DFT results

r2SCAN, averaged at 300 K predicts that Li6Zr2O7 (C2/c) has an average effective mass of holes of 2.29 m₀.